Simulation summary

Task: estimate the r2SCAN result for rhombohedral ZrTiMn₄ (R3m, rhombohedral).
Answer: volume magnetization μ0M 0.50 T and spin polarisation at the Fermi level 36 %